1. ScRh$_2$Sn$_2$ (space group Pmmn, orthorhombic): r2SCAN absorption of a small sphere in water (400 to 700 nm) 15 μm²/μm³, absorption of a small sphere in water (700 to 1350 nm) 5.9 μm²/μm³